Calculations on substitutional Zn on the Ti site in tetragonal SrTiO₃ (charge -1, spin 1/2, about C1 symmetry, nucleus: Sr with 12 O at 2.51 to 2.97 Å, 2.51 Å from the atom with the most spin) with HSE (remark: this charge is never the stable one; some of the distortion may be the host's own; the isotropic part lacks core polarization) yield a smallest-magnitude principal value of the ⁸⁷Sr hyperfine tensor of 4.13 MHz, an intermediate-magnitude principal value of the ⁸⁷Sr hyperfine tensor of 4.98 MHz and a ⁸⁷Sr hyperfine principal component Azz (largest in magnitude) of 5.37 MHz.